First-principles data

Calculations on SrBi2HfS4O2 in P1 with SCAN (remark: doubtful: it includes the strain energy of another functional's geometry) yield a formation energy of -1.59 eV per atom.

With GGA-PBEsol, we obtain for Ti12SnPb3 in Imm2 a formation energy of -0.18 eV per atom.

With HSE06 hybrid DFT, we obtain for TiRu₄Ge₃ (titanium ruthenium germanide) in I4/mmm (remark: doubtful: it includes the strain energy of another functional's geometry) a formation energy of -0.67 eV per atom.

With MS-B86bl, we obtain for intermetallic TiAuAl in P6̄m2 (remark: doubtful: it includes the strain energy of another functional's geometry) a formation energy of -0.56 eV per atom.

Calculations on Sc₂ZrTi₃Mn₂P₄ in Cm with r2SCAN+rVV10 (remark: doubtful: it includes the strain energy of another functional's geometry) yield a formation energy of -1.08 eV per atom.

Calculations on rhombohedral BaBiO₃ with HSE06 hybrid DFT yield a formation energy of -1.78 eV per atom.

Calculations on CsAu₂F₇ (cesium gold fluoride) in C2/c with HSE06 hybrid DFT yield a formation energy of -1.53 eV per atom.

With GGA-PBEsol, we obtain for intermetallic Nb₃VRh₄In₂ in Amm2 a formation energy of -0.34 eV per atom.

Calculations on intermetallic CaY₂Cu in P4/mmm with GGA-PBEsol yield a formation energy of -0.03 eV per atom.

With r2SCAN+rVV10+SOC, we obtain for CdHgAsBr in Pmma (remark: doubtful: it includes the strain energy of another functional's geometry) a formation energy of -0.50 eV per atom.

Calculations on intermetallic PdGa₄Al in I4/mcm with GGA-PBEsol yield a formation energy of -0.32 eV per atom.

With r2SCAN+SOC, we obtain for Y2Al3 in Cmcm (remark: doubtful: it includes the strain energy of another functional's geometry) a formation energy of -0.52 eV per atom.

With rev-vdW-DF2, we obtain for LaRhGa₄Ge₂ (lanthanum rhodium gallium germanide) in P4/mmm (remark: doubtful: it includes the strain energy of another functional's geometry) a formation energy of -0.46 eV per atom.

With PET-MAD-S 1.6 (machine-learned potential), we obtain for a 2D form of Hf₂TiTe₆ (hafnium titanium telluride) in C2/m (1 layer) (remark: doubtful: it includes the strain energy of another functional's geometry) a formation energy of -0.91 eV per atom.

Calculations on intermetallic Gd₂YZn₆Al₆ in Fmmm with MACE-MPA-0 (machine-learned potential) yield a formation energy of -0.41 eV per atom.

With vdW-DF-cx, we obtain for Ba₂C₂Cl in C2/c a formation energy of -0.97 eV per atom.